Simulation summary

SiO2-STF at T = 284 K and P = 2.2 bar, Xe alone / VASP (rev-vdW-DF2) / −ΔH_ads: 26.4 kJ mol⁻¹ / barrier to diffusion through the crystal: 1.55 RT
SiGeO4-STF at T = 325 K and P = 8 bar, Cl2 alone / our DFT code (rVV10) / −ΔH_ads: 37.6 kJ mol⁻¹ / barrier to diffusion through the crystal: 2.44 RT / log10 of the Henry coefficient K_H in mol/(kg bar): 2.19